Compound & Space group & System & Method & Remark & Result \\
\hline
intermetallic CoNi & Pmma, #51 & at 20 GPa & PBEsol+DMFT & - & largest lasting moment of a d shell in the paramagnet 0.850 μB; largest instantaneous moment of a d shell 1.604 μB; mass enhancement of the quasiparticles 2.157 \\
Hf4NiSb & P4/mcc & - & PBEsol+DMFT & - & largest lasting moment of a d shell in the paramagnet 0.060 μB; largest instantaneous moment of a d shell 1.075 μB; mass enhancement of the quasiparticles 1.034 \\
VSCl & C2/m & -2.4% uniaxial strain along [010], other dimensions held & PBEsol+DMFT & - & largest lasting moment of a d shell in the paramagnet 0.629 μB; largest instantaneous moment of a d shell 1.873 μB; mass enhancement of the quasiparticles 1.780 \\
AlB2-type MnB$_{2}$ & P6/mmm, #191 & - & PBEsol+DMFT & not the ground state & largest lasting moment of a d shell in the paramagnet 1.870 μB; largest instantaneous moment of a d shell 2.539 μB \\